Simulation summary

At the SOGGA level, Mg3TiAg4 (P4/mmm) (on the lattice of Mg3ScAg4) shows a density of states N(E) averaged over approximately EF ± 0.2 eV of 0.622 states/eV per atom.
According to rMS-RPBEl, Au2SnSb (R-3m) (+0.75% biaxial strain in the (11-20) plane) has a density of states N(E) averaged over approximately EF ± 0.2 eV of 0.454 states/eV per atom and a mean magnitude of the group velocity on the Fermi surface of 10.10 10⁵ m/s.